With r²SCAN on r²SCAN+rVV10 geometries, we obtain for a surface Ga atom (bonded to 3 N, and to Cl of the adsorbate; level with the adsorbate-free surface's top heavy atom) beside reacted HCl (split into Cl (on Ga) and H (on N)) on clean GaN(10-10) surface (at a coverage of 1.01/nm²) (remark: other products may be lower) a Bader charge of Ga (ground state) of 1.63 e and a Bader charge of Ga (with the core hole, counting its charge) of 1.95 e. With r²SCAN on r²SCAN+rVV10 geometries, we obtain for a surface Ga atom (bonded to 3 O, and to Cl of the adsorbate; 0.1 Å above the adsorbate-free surface's top heavy atom; one of 2 alike) beside the adsorbed product of the step TiCl4 → TiCl3* + Cl* on clean β-Ga2O3(010) slab (at a coverage of 0.73/nm²) (remark: the surface is metastable, as it has a lower form; the product may have lower forms) a Bader charge of Ga (ground state) of 1.80 e, a Bader charge of Ga (with the core hole, counting its charge) of 2.16 e and a range of the initial-state Ga 2p3/2 shifts over the like atoms (highest less lowest) of 0.15 eV. Calculations on Ga on As's site next to interstitial H in zinc-blende GaAs (space group F-43m) (charge -1, atom: Ga with 1 H at 1.67 Å and 4 Ga at 2.35 to 3.00 Å, part of the defect) with r²SCAN yield a Bader charge of Ga (ground state) of 0.12 e and a change in the Bader charge of Ga (from the perfect crystal) of -0.55 e. Calculations on the (Vac_P–N_P) defect complex in 3C-gallium phosphide (q = +3) with r²SCAN yield a Bader charge of Ga (one atom 1.6 Å from the defect's centre) of 0.96 e, a Bader charge of Ga (mean over 2 atoms 2.8 Å from the defect's centre) of 0.98 e, a Bader charge of P (mean over 2 atoms 3.2 Å from the defect's centre) of -0.79 e, a Bader charge of Ga (mean over 2 atoms 3.5 Å from the defect's centre) of 0.74 e, a Bader charge of Ga (one atom 3.9 Å from the defect's centre) of 0.93 e and a Bader charge of P (mean over 2 atoms 4.2 Å from the defect's centre) of -0.79 e.